Computed values

unsupported (210) nanosheet comprising 8 cationic layers of antipolar Pbca-ZrO2, indexed on a 10.1 × 5.3 × 5.1 Å cell, with 6 H2O taken up on each face per 74 Å² cell by r2SCAN+rVV10 (remark: not checked against measurements) → average bond distance in metal layer 1 counting inward from the surface (mean of top and bottom) 2.149 Å, average bond distance in metal layer 2 counting inward from the surface (mean of top and bottom) 2.148 Å, average bond distance in metal layer 3 counting inward from the surface (mean of top and bottom) 2.151 Å, average bond distance in metal layer 4 counting inward from the surface (mean of top and bottom) 2.151 Å
free-standing (101) slab of monoclinic (P21/c) HfO2 with 8 cation layers, with 3 H2O taken up on each face per 41 Å² cell by r2SCAN+rVV10 (remark: not checked against measurements) → average bond distance in metal layer 1 counting inward from the surface (mean of top and bottom) 2.095 Å, average bond distance in metal layer 2 counting inward from the surface (mean of top and bottom) 2.127 Å, average bond distance in metal layer 3 counting inward from the surface (mean of top and bottom) 2.123 Å, average bond distance in metal layer 4 counting inward from the surface (mean of top and bottom) 2.123 Å
unsupported (211) nanosheet comprising 5 cationic layers of antipolar Pbca-Hf0.5Zr0.5O2, indexed on a 10.0 × 5.2 × 5.1 Å cell, Hf and Zr in alternate planes, with 3 HF taken up on each face per 90 Å² cell by r2SCAN+rVV10 (remark: not checked against measurements; sensitive to the arrangement of H) → average bond length in cation layer 1 from the surface with the higher vacuum level 2.126 Å, average bond length in cation layer 2 from the surface with the higher vacuum level 2.140 Å, average bond length in cation layer 3 from the surface with the higher vacuum level 2.141 Å, average bond length in cation layer 4 from the surface with the higher vacuum level 2.143 Å, average bond length in cation layer 5 from the surface with the higher vacuum level 2.136 Å